We ran r2SCAN+U on Magnéli phase V4O7 and found that its fully spin-polarised energy range at the top of the valence band is 2.29 eV and its fully spin-polarised energy range at the bottom of the conduction band is 1.06 eV.